formula; system; functional; remark; result
gaseous MoCl(OEt); name: chloro(ethoxo)molybdenum; B2GP-PLYP-D3(BJ)//ωB97X-D3(BJ); "not checked against measurements; spin-contaminated"; vertical first electron affinity 0.72 eV
gaseous CoI3; name: cobalt triiodide; ωB97M-V//ωB97X-D3(BJ); "not checked against measurements; unsure, as CCSD(T) disagrees; not a one-electron transition, so may not be a spectrum's first strong band; probably a little low, as the bonds to iodine come out too short"; "vertical first electron affinity 4.35 eV; vertical detachment energy (VDE) of the anion 4.82 eV"
gaseous CCl2; name: dichloromethylene; ωB97M-V//ωB97X-D3(BJ); not checked against measurements; "vertical first electron affinity 1.14 eV; vertical detachment energy (VDE) of the anion 1.91 eV"
gaseous CuFCl; name: chlorofluorocopper; PBE0-D3(BJ)//ωB97X-D3(BJ); not checked against measurements; "vertical first electron affinity 3.64 eV; adiabatic electron affinity EA_ad 3.68 eV; vertical detachment energy (VDE) of the anion 3.84 eV"